DFT results

According to PBEsol, K2O2Y (space group P-3m1) has an electrical resistivity due to phonon scattering at room temperature along the least resistive direction of 2.25 uOhm cm, a maximum-to-minimum directional resistivity ratio of 112.02, a phonon-limited electrical resistivity at 77 K from the Ziman formula of 0.41 uOhm cm, a temperature coefficient of resistivity (TCR) due to electron-phonon scattering at room temperature of 0.404 % per K, an electron mean free time in the Drude model at room temperature of 232.8 fs and a PBEsol plasma energy of 2.50 eV.